DFT results

Formula, Space group, Method, CBM energy minus n-type Fermi-level pinning energy [eV], p-type pinning level E_pin − E_VBM [eV]
tungsten trioxide, P2₁/c, "the study of doping limits (r2SCAN, against HSE06's band edges)", -0.84, 1.55
Y₃SbO₇, Cmcm, "the study of doping limits (r2SCAN, against HSE06's band edges)", 1.17, 1.14